First-principles data

Q: What does r²SCAN give for one added water molecule (whole or as two hydroxyls) in amorphous In-Zn oxide (In:Zn = 5:1) (at a site beside a void where it rests at charge 0 as two hydroxyls, with O bonded to In at 2.12 Å, In at 2.12 Å, In at 2.19 Å, and O bonded to Zn at 2.13 Å, Zn at 2.15 Å, In at 2.16 Å, Fermi level at the conduction band minimum, against water vapour) (remark: a learned potential made the glass; not checked against measurements, and a related check on crystals missed; without dispersion; one site in one model)?
A: The formation energy (charge 0) is -1.77 eV.

Q: What does optB88-vdW//rev-vdW-DF2 give for SiHI adsorbed on Si-terminated ZrSi2(021) (axes c < a < b) (remark: the same calculation in rev-vdW-DF2 missed its lab check)?
A: The formation energy (against SiH4(g), HI(g) and H2(g)) is -1.66 eV.

Task: estimate the RPBE//rev-vdW-DF2 result for Mo(NH)Cl4 on Mo/N-terminated β-Mo2N(001) (remark: the same calculation in rev-vdW-DF2 missed its lab check; some starts fell apart, so it may be short-lived).
Answer: formation energy (against Mo(s), HCl(g), NH3(g) and H2(g)) -4.54 eV

Task: estimate the HSE result for a single F-for-O substitution in an amorphous InGaZnO4 model obtained by cooling at 3 K ps⁻¹ (on the oxygen site formerly bound to gallium at 1.90 Å, zinc at 1.92 and 2.01 Å and indium at 2.30 Å, Fermi energy at the conduction band edge, with respect to ½F2 and ½O2) (remark: a learned potential made the glass; not checked against measurements; one site in one model; a lower form of another sort isn't counted).
Answer: formation energy (charge -1) 1.80 eV

Q: What does r²SCAN give for an interstitial O2 molecule in amorphous In-Ga-Zn oxide (In:Ga:Zn = 3:1:1) (adjacent to a void, where the charge 0 state is a triplet O2 molecule with no metal bound to either O, Fermi energy at the conduction band edge, relative to gaseous O2) (remark: a learned potential made the glass; not checked against measurements, and a related check on crystals missed; without dispersion; one site in one model; in a larger cell the conduction band may take its electrons)?
A: The formation energy (charge -1) is 0.54 eV.

Task: estimate the rev-vdW-DF2 result for the CH3C(O)CHCHCHC/Rh(211) adsorption system (remark: this method missed its lab check).
Answer: formation energy (against CH4(g), H2O(g) and H2(g)) 4.49 eV

Task: estimate the r2SCAN+rVV10//rev-vdW-DF2 result for the SiHN(CH3)2/W(110) adsorption system (remark: the same calculation in rev-vdW-DF2 missed its lab check).
Answer: formation energy (against CH4(g), NH3(g), SiH4(g) and H2(g)) -0.83 eV

Q: What does rev-vdW-DF2 give for NH2 adsorbed on Ru(0001) precovered with 1.3 chd per nm² (1.59 nm² cell, chd: 1,3-cyclohexadiene) (remark: this method missed its lab check on clean surfaces; the search may have missed a lower arrangement of the layer)?
A: The formation energy (against NH3(g) and H2(g)) is -0.62 eV.

Q: What does rev-vdW-DF2 give for adsorbed AlH(CH3)2F on the Al-terminated γ-TiAl(110) surface (remark: this method missed its lab check; some starts fell apart, so it may be short-lived)?
A: The formation energy (against Al(s), CH4(g), HF(g) and H2(g)) is -1.53 eV.

Task: estimate the RPBE//rev-vdW-DF2 result for CCO on O/Mo(110) at an O precoverage of 10.7 atoms/nm² (1.12 nm² surface supercell) (remark: the same calculation in rev-vdW-DF2 missed its lab check on clean surfaces; the layer has a lower arrangement that the search missed).
Answer: formation energy (against CH4(g), H2O(g) and H2(g)) 2.84 eV and change in adsorption energy from the clean surface (positive if weaker) 0.07 eV

Task: estimate the r²SCAN result for the F_O defect in a-In-Ga-Zn-O with a cation ratio of In:Ga:Zn = 1:1:2 (at an O site with original bond lengths of 1.84 and 1.88 Å (Ga–O) and 1.97 Å (Zn–O), EF at the CBM, relative to ½F2 and ½O2) (remark: a learned potential made the glass; not checked against measurements; one site in one model; in a larger cell the conduction band may take its electrons).
Answer: formation energy (charge -1) 1.04 eV

Q: What does RPBE//rev-vdW-DF2 give for the CH(SiI)CHCHCHCH ring adsorbed on Co/Si-terminated CoSi(100) (remark: the same calculation in rev-vdW-DF2 missed its lab check)?
A: The formation energy (against HI(g), SiH4(g), CH4(g) and H2(g)) is 5.08 eV.

Task: estimate the rev-vdW-DF2 result for CH3NH adsorbed on the Al-terminated RuAl(100) surface (remark: this method missed its lab check).
Answer: formation energy (against CH4(g), NH3(g) and H2(g)) -0.15 eV

Q: What does HSE give for a molecule of O2 occupying an interstice in an amorphous oxide of In and Ga in the atomic ratio 1:5 (adjacent to a void, where the charge 0 state is a triplet O2 molecule with no metal bound to either O, Fermi energy at the conduction band edge, relative to gaseous O2) (remark: a learned potential made the glass; not checked against measurements, and a related check on crystals missed; without dispersion; one site in one model)?
A: The formation energy (charge 0) is 0.93 eV and the formation energy (charge -1) is -0.15 eV.

Task: estimate the rev-vdW-DF2 result for Rh(CH2CHCH2) adsorbed on Al/Rh-terminated RhAl(110) (remark: this method missed its lab check).
Answer: formation energy (against Rh(s), CH4(g) and H2(g)) 2.93 eV

Task: estimate the HSE result for an O vacancy near an interface of the HfO2/SiO2/Si(001) stack (2.2 Å into the amorphous SiO2 from interface 4, the lower (001) face of Si against SiO2, at a site bonded to 2 Si, Fermi level at the VBM of Si, against O2 molecules) (remark: one site in one model; not checked against measurements).
Answer: formation energy (charge +1) 5.55 eV and formation energy (charge 0) 5.13 eV